Simulation summary

Compound	System	Functional	Remark	Hf 4f7/2 core-electron binding energy (CEBE) from the adsorbate-free substrate's vacuum level on a scale anchored to one measured line [eV]
amorphous HfO2 surface at a coverage of 6.7 OH per nm²	surface Hf atom (bonded to 6 O, and to I of the adsorbate; 3.2 Å below the adsorbate-free surface's top heavy atom) beside reacted HI (split into I (on Hf) and H (on O)), 0.84 nm⁻² coverage	r2SCAN ΔSCF on r2SCAN+rVV10 geometries	its lab check passed, but had no case like this; one small patch, and a learned potential made the glass; its calibration, in a metal, may not carry over; other products may be lower; less sure for a transition metal in a compound	20.77